Calculated properties

formula  symmetry  method  result
Mg<sub>3</sub>Ir<sub>2</sub>In  Cmmm, #65  r2SCAN  average Bader volume per Mg atom 5.5 Å^3; average Bader volume per Ir atom 29.0 Å^3; average Bader volume per In atom 24.7 Å^3
LiSrC<sub>3</sub>O<sub>3</sub>N<sub>3</sub>  C2/c, #15  r2SCAN shifted to the HSE06 gap  direct absorption edge (α = 1 μm⁻¹) 5.87 eV; computed E<sub>onset</sub> − E<sub>g</sub> 0.18 eV; direct absorption edge (α = 10 μm⁻¹) 6.09 eV; absorption coefficient at 589 nm from direct transitions 0.00 per μm; ideal solar cell efficiency for a 0.5 μm thick absorber with direct absorption only 0.0 %
CuFeAsO<sub>6</sub>  C2/c, #15  r2SCAN+U  NN Fe–O separation 1.81 angstrom; NN As–O separation 1.82 angstrom; NN Cu–O separation 1.97 angstrom
Sc<sub>5</sub>Pt<sub>4</sub>Sn  P4/mmm, #123  r2SCAN  CIELAB lightness L* 76; CIE a* 4; b* coordinate in CIELAB colour space 15; chroma in the CIE L*a*b* colour space 16
RuIr<sub>6</sub>Zn  P4/mmm, #123  r2SCAN  per-atom electron population of the occupied Ru(4d) states 7.2; Ru 4d-band center vs. E<sub>F</sub> (occupied states) -3.61 eV; per-atom electron population of the occupied Ir(5d) states 7.9; Ir 5d-band center vs. E<sub>F</sub> (occupied states) -3.52 eV; per-atom electron population of the occupied Zn(3d) states 10; Zn 3d-band center vs. E<sub>F</sub> (occupied states) -7.16 eV
NaSrP<sub>3</sub>O<sub>9</sub>  P-1, #2  HSE06  computed direct band gap 7.53 eV; computed band gap including spin-orbit coupling 7.50 eV
Ca<sub>2</sub>SnO<sub>4</sub>  Cmce, #64  r2SCAN  NN Sn–O separation 2.04 angstrom; NN Ca–O separation 2.21 angstrom
Ca2La2Ru  P4/mmm  r2SCAN  average Bader volume per Ca atom 28.3 Å^3; average Bader volume per La atom 38.5 Å^3; average Bader volume per Ru atom 44.7 Å^3